| crystal | space group | system | theory | remark | result |
|---|---|---|---|---|---|
| LaFeRuGe2 | I-4m2, no. 119 | V_Ge^{×}, 25-site supercell | HSE06 | - | average DOS within approximately ±0.4 eV of the Fermi level 0.410 states/eV per atom; degree of spin polarisation around E_F 12.31 %; cell spin magnetic moment 12.34 Bohr magnetons; max. atomic spin moment m_s 3.124 Bohr magnetons |
| HgGaTeI | P3m1, no. 156 | sheet, 2-layer-thick film | optB88-vdW | doubtful | electron affinity χ 3.96 eV |
| In4AlGa3S6Se2 | - | sheet | PBEsol | - | IP 6.21 eV |
| Na2ScCrO4 | P2/m, no. 10 | V_O^{×} (6-fold site), 32-site supercell | HSE06 | - | computed width of the largest electronic gap close to E_F 2.198 eV; computed highest occupied to lowest unoccupied eigenvalue gap 2.198 eV; cell spin magnetic moment 12 Bohr magnetons; max. atomic spin moment m_s 3.037 Bohr magnetons |